When FePdSn4 in I422 is calculated with GGA-PBEsol, the formation energy is -0.21 eV per atom.
We ran optB88-vdW on orthorhombic Si5C3Ge2 in Imm2 (remark: doubtful: it includes the strain energy of another functional's geometry) and found that its formation energy is 0.22 eV per atom.
When monoclinic Sb3GaSe2Te4 in Cm is calculated with PBE+D3(BJ), the formation energy is -0.19 eV per atom.
When BiSbSeTe2 in Pm is calculated with r²SCAN (remark: doubtful: it includes the strain energy of another functional's geometry), the formation energy is -0.25 eV per atom.
We ran PET-MAD-S 1.6+D3(BJ) (machine-learned potential) on a nanosheet of monoclinic MgZnCl4 in P2/m (1L) and found that its formation energy is -1.76 eV per atom.
When phenacite-type germanium nitride is calculated with r²SCAN (remark: doubtful: it includes the strain energy of another functional's geometry), the formation energy is -0.17 eV per atom. As measured, Ge3N4 (phase not stated) has a formation enthalpy of -0.0967 eV/atom (298 K).
We ran r²SCAN on titanium dioxide-II in Pbcn and found that its formation energy is -3.36 eV per atom. Experimentally, TiO2 (tetragonal (γ)) has a formation enthalpy of -944 kJ/mol (298 K).
We ran PBEsol+D3 on orthorhombic Na2AlGaF8 in Amm2 (remark: doubtful: it includes the strain energy of another functional's geometry) and found that its formation energy is -3.04 eV per atom.
We ran MACE-MPA-0+D3(BJ) (machine-learned potential) on monoclinic ZnSnAsP in Cc and found that its formation energy is -0.16 eV per atom.
When MnP-type PdGe in Pnma is calculated with GGA-PBEsol, the formation energy is -0.51 eV per atom.
We ran vdW-DF-cx on orthorhombic NbV3O8 in Pmm2 (remark: doubtful: it includes the strain energy of another functional's geometry) and found that its formation energy is -2.51 eV per atom.
We ran GGA-PBE on orthorhombic Mg2Y4Ni2CuAg in Amm2 and found that its formation energy is -0.35 eV per atom.
We ran PET-OMat-S (machine-learned potential) on a sheet of GeBi2Te4 in R3m (1 layer) (remark: doubtful: it includes the strain energy of another functional's geometry) and found that its formation energy is -0.15 eV per atom.
We ran optB86b-vdW on a nanosheet of monoclinic niobium oxide diiodide in C2 (1L) (remark: doubtful: it includes the strain energy of another functional's geometry) and found that its formation energy is -1.57 eV per atom.
When monoclinic In3GaN4 in Cm is calculated with SevenNet-l3i5 (machine-learned potential), the formation energy is -0.07 eV per atom.
We ran r2SCAN+rVV10 on monoclinic TaZrTe4 in P2/m (remark: doubtful: it includes the strain energy of another functional's geometry) and found that its formation energy is -0.68 eV per atom.
We ran DFT-LDA on a nanosheet of monoclinic WMoO4 in Cm (1L) (remark: doubtful: it includes the strain energy of another functional's geometry) and found that its formation energy is -2.26 eV per atom.
We ran rev-vdW-DF2 on monoclinic CrPSe4 in C2/m and found that its formation energy is -0.23 eV per atom.
We ran GGA-PBEsol on monoclinic Ta2WVO8 in P2/m (remark: doubtful: it includes the strain energy of another functional's geometry) and found that its formation energy is -2.44 eV per atom.
When triclinic In12P6As3Bi2Sb in P1 is calculated with revPBE (remark: doubtful: it includes the strain energy of another functional's geometry), the formation energy is -0.15 eV per atom.
When rhombohedral TaNb3Co8 in R3m is calculated with GGA-PBE (remark: doubtful: it includes the strain energy of another functional's geometry), the formation energy is -0.16 eV per atom.
We ran PET-OMat-S (machine-learned potential) on tetragonal MnFe2Ni9 in P4/mmm and found that its formation energy is -0.10 eV per atom.
We ran PET-OMat-S+D3(BJ) (machine-learned potential) on monoclinic YInTe2Cl2 in Pc and found that its formation energy is -1.36 eV per atom.
When GaLuO3 in R3c is calculated with MACE-MPA-0 (machine-learned potential), the formation energy is -2.87 eV per atom.
We ran PBE+D3(BJ) on orthorhombic Ga3As2Sb in Imm2 (remark: doubtful: it includes the strain energy of another functional's geometry) and found that its formation energy is -0.21 eV per atom.
We ran MS2 on CsRb3I2Br2 in I4/mmm (remark: doubtful: it includes the strain energy of another functional's geometry) and found that its formation energy is -1.80 eV per atom.
When monoclinic In5AlGa2Te8 in C2 is calculated with r²SCAN, the formation energy is -0.33 eV per atom.
We ran PET-MAD-S 1.6+D3(BJ) (machine-learned potential) on monoclinic I3ClF12 in Cm and found that its formation energy is -1.31 eV per atom.
We ran MACE-MPA-0 (machine-learned potential) on monoclinic In2AlGaO6 in Cm and found that its formation energy is -2.04 eV per atom.
We ran GGA-PBEsol on AgAlS2 in P3m1 and found that its formation energy is -0.74 eV per atom.
When orthorhombic K3TaNb2O9 in Cmmm is calculated with GGA-PBE (remark: doubtful: it includes the strain energy of another functional's geometry), the formation energy is -2.57 eV per atom.
We ran GGA-PBEsol on rhombohedral magnesium zirconate in R-3 (remark: doubtful: it includes the strain energy of another functional's geometry) and found that its formation energy is -3.17 eV per atom.